When HgTe (F-43m) is measured, the ionisation energy is 5.5 eV (photoelectric threshold). With PBE, we obtain for the (101̄0) face of cinnabar mercury telluride in P3₁21, #152 (slab thickness = 9.6 Å) an IP of 4.8 eV.

In experiments on AlN (P63mc), the ionisation energy is 9.5 eV (air-exposed epitaxial film, unchanged after sputter and anneal, synchrotron ARUPS). With PBEsol, we obtain for the (110) face of zincblende aluminum nitride (slab thickness = 9.3 Å) an IP of 5.7 eV.

Calculations on an atomically thin sheet of SO₆I₂ in C2/c, #15 (2-layer-thick film) with PBEsol yield an IP of 7.3 eV.

Experimentally, SiC (cubic, F-43m) has an ionisation energy of 7 eV (photoemission threshold). With LDA, we obtain for the (10-10) surface of SiC in P63/mmc (4.9 Å film) an IP of 5.9 eV.